Simulation summary

initially bare amorphous InGaZnO4, then modified (added HBr: 3.4 per nm²), recoil ejection of Br from the surface, kick along the outward normal to the Br atom, which has 1 Br-In bond to the surface and is outermost, 1.16 nm² cell at 0 K, one trajectory after a recoil of 4.614 eV; r2SCAN molecular dynamics (remark: the fragment may still share charge with the slab where its flight was stopped; a learned potential made the glass); magnetisation integrated within the Br's atomic spheres at t = 16.3 fs 0.00 μ_B; magnetisation integrated within the Br's atomic spheres at t = 32.8 fs 0.00 μ_B; magnetisation integrated within the Br's atomic spheres at t = 50.8 fs 0.00 μ_B; magnetisation integrated within the Br's atomic spheres at t = 73.3 fs 0.00 μ_B; magnetisation integrated within the Br's atomic spheres at t = 97.3 fs 0.00 μ_B; magnetisation integrated within the Br's atomic spheres at t = 124.3 fs 0.00 μ_B